hafnium oxide (HfO2) [Pca21], pair made of substitutional aluminum on the hafnium site and substitutional titanium on the hafnium site (Al(Hf)–Ti(Hf)), charge 0, spin 1/2, about C1 symmetry, nucleus: O with 1 Al at 1.88 Å, 1 Hf at 2.23 Å and 1 Ti at 2.70 Å, with the most spin / DFT-HSE06 (remark: a lower, rearranged state exists; the electron may be partly the host's own) / isotropic ¹⁷O hyperfine coupling a: -49.0 MHz / axial ¹⁷O hyperfine coupling b (A∥ = a + 2b): -114 MHz / quadrupole coupling eQVzz/h of ¹⁷O: -12.0 MHz / field-gradient asymmetry η: 0.47 / net spin on the atom (in its Voronoi cell): 0.733 electrons / net s spin on the atom (in its PAW sphere): 0.011 electrons
alpha-alumina, substitutional niobium on the aluminum site (Nb(Al)), charge 0, spin 1, about C3 symmetry, nucleus: O with 3 Al at 1.84 to 2.01 Å and 1 Nb at 2.12 Å, 2.12 Å from the atom with the most spin, mean of 3 alike / PBEsol on HSE06 geometries / isotropic ¹⁷O hyperfine coupling a: -0.70 MHz / axial ¹⁷O hyperfine coupling b (A∥ = a + 2b): -1.36 MHz / quadrupole coupling eQVzz/h of ¹⁷O: 2.49 MHz / net spin on the atom (in its Voronoi cell): 0.049 electrons